Simulation summary

We ran HSE06 on substitutional tin (Sn_Zn) with additional hydrogen near the a-Al2O3/a-InGaZn4O7 heterointerface (2.3 Å into the a-InGaZn4O7 from interface 1) (remark: one site in one model; a metastable level; the glass itself may hold the carrier; this method missed its lab check) and found that its (+2/+1) charge transition level above the VBM of amorphous InGaZn4O7 is 2.17 eV.

We ran HSE06 on oxygen-vacancy–sulfur complex near the interface of an amorphous HfO2 film on amorphous InGaZn4O7 (0.6 Å into the a-InGaZn4O7 from interface 1) (remark: one site in one model; the glass itself may hold the carrier; includes a wider rearrangement of the stack; this method missed its lab check) and found that its (+4/0) charge transition level above the VBM of amorphous InGaZn4O7 is 2.02 eV and its (+2/0) charge transition level above the VBM of amorphous InGaZn4O7 is 2.01 eV.